CuAlTe₂ (I4̄2d), titanium dopant on a copper site, 1 out of 8 by r2SCAN -> lattice constant a 6.087 Å, lattice constant c 12.07 Å, mean distance from the doped site to its 4 nearest neighbours 2.747 Å, change in volume per atom 2.000 %
CaLa₅Au₆ (001) surface (Immm), 15.7 Å thick film by r2SCAN -> theoretical band gap 0.00 eV
HfCuAl₂ (P4/mmm), zirconium dopant on a hafnium site, 1 out of 8 by r2SCAN -> substitution energy -0.24 eV
AgAl₅ (P3m1), indium dopant on an aluminum site (site 6 of 10), 1 out of 40 by LDA -> density of states within about 0.4 eV of the Fermi level 0.377 states/eV per atom
Cs₂ThCl₆ (Fm3̄m) by r2SCAN -> formation energy -2.49 eV/atom; vs measured: Cs2ThCl6 (P-3m1): formation enthalpy -508.7 kcal/mol, or -2.451 eV/atom (298 K, solution calorimetry)
Sc₂BiO₂ (101) surface (I4/mmm), 10.5 Å thick film by HSE06 (remark: doubtful: it includes the strain energy of another functional's geometry) -> surface energy 0.92 J/m2
Zn5Cd3Te8 (P1) by bond-order (force field) -> bulk modulus 31 GPa
ordered W₀.₆Mo₀.₄Si₂ (I4/mmm), arsenic dopant on a silicon site (site 3 of 5), with 5% arsenic by r2SCAN -> lattice constant a 3.217 Å, lattice constant c 39.13 Å, mean distance from the doped site to its 10 nearest neighbours 2.645 Å, change in volume per atom 0.788 %
TlCrVI₆ (P312) by HISS -> largest spin moment on one atom 3.340 μB
rutile HfO2 (P42/mnm), (001) surface, 8.0 Å film by HSE06@PBE -> theoretical band gap 4.78 eV; vs measured: bulk HfO2 (phase not stated): band gap 5.68 eV (approximate value)
LiBaGaP₂ (100) surface (C2/m), 10.8 Å thick film by r2SCAN -> electron affinity 2.53 eV
LiAuS₂ (100) surface (C2/m), 6.7 Å thick film by HSE06 -> ionization energy 6.84 eV
Ag₃Cu (100) surface (P4/nmm), 4.3 Å thick film by PET-OMAD-S (machine-learned potential) -> surface energy 1.38 J/m2
Ba₂MnWO₆ (I4/mmm), nitrogen dopant on an oxygen site, 1 out of 18 by HSE06 (remark: not the ground state) -> theoretical widest gap near the Fermi level 0.799 eV, theoretical gap between filled and empty levels 0.799 eV, net spin moment of the cell 14 μB, largest spin moment on one atom 4.316 μB
BaRh₂Zn₂ (100) surface (I4/mmm), 9.0 Å thick film by HISS -> work function 3.53 eV
ScZrIn, (100) film, about 8 Å thick, with Ga for the outermost In by HSE06 -> work function 3.21 eV
Pb₇HgTe₈ (Pmmm), neutral missing lead atom (site 2 of 4), supercell size: 32 atoms, reference: pure elements by LDA (remark: doubtful: it includes the strain energy of another functional's geometry) -> formation energy 2.17 eV
ordered LaPt₂Ge₀.₅Si₁.₅ (P4̄m2), neutral lanthanum-on-platinum antisite defect (site 1 of 3), supercell size: 30 atoms, reference: pure elements by r2SCAN -> formation energy 2.65 eV
ScZrN (P3m1), carbon dopant on a nitrogen site, 1 out of 9 by HSE06 -> substitution energy 1.94 eV
B11 TiAu (P4/nmm), bismuth dopant on a titanium site, 1 out of 16 by r2SCAN -> lattice constant a 3.343 Å, lattice constant c 6.131 Å, mean distance from the doped site to its 14 nearest neighbours 3.065 Å, change in volume per atom 1.803 %
ordered Hf₀.₇₅Ti₀.₂₅Se₁.₅Te₀.₅ (P2/m), neutral titanium-on-tellurium antisite defect, supercell size: 24 atoms, reference: pure elements by r²SCAN+D3(BJ) -> formation energy 2.97 eV
Y₃Pd₂Ga (P4/mmm) by r2SCAN -> density of states within about 0.4 eV of the Fermi level 0.541 states/eV per atom
Ta₃GeN (Cmcm), bismuth dopant on a germanium site, 1 out of 6 by r²SCAN+SOC -> density of states within about 0.4 eV of the Fermi level 0.406 states/eV per atom
LaGaSe₂ (Cmcm) by PET-MAD-S 1.6 (machine-learned potential) -> volume 27.6 Å³/atom
Ba₂Al (I4/mmm), zinc dopant on an aluminum site, 1 out of 9 by optB88-vdW -> density of states within about 0.4 eV of the Fermi level 0.870 states/eV per atom
PtNi₂Si₄ (112̄0) surface (R3̄m), 3.7 Å thick film by r2SCAN -> mean distance to the nearest neighbour 2.265 Å, distance between the film's outermost nuclei 2.064 Å, shortest distance between two atoms 2.245 Å
La₃Sb₂S (101̄0) surface (P3̄m1), 3.8 Å thick film by r2SCAN -> density of states within about 0.2 eV of the Fermi level 0.450 states/eV per atom
ordered LaCuAl₁.₅Ga₁.₅ (C2) by HSE06 -> density of states within about 0.4 eV of the Fermi level 0.229 states/eV per atom, energy of mixing from LaCuGa3 and LaCuAl3 in the I4mm structure -30.54 meV/atom
NbMo₂ReS₈ (Pmm2), arsenic dopant on a sulfur site (next to 1 Mo and 2 Re), 1 out of 16 by rev-vdW-DF2 (remark: doubtful: it includes the strain energy of another functional's geometry) -> substitution energy 0.52 eV
GaB₃N₃P (P3m1) by HSE12s -> theoretical band gap 1.41 eV
Ba3In2Sn3 (P21/m), Bi substituting for Sn (9-fold site), 1 in 12 by PET-OMat-S (machine-learned potential) -> substitution energy -0.27 eV
CrIr₅ (101̄0) surface (P6̄2m), 4.1 Å thick film by PBEsol+DMFT -> largest lasting moment of a d shell in the paramagnet 2.260 μB, largest instantaneous moment of a d shell 2.912 μB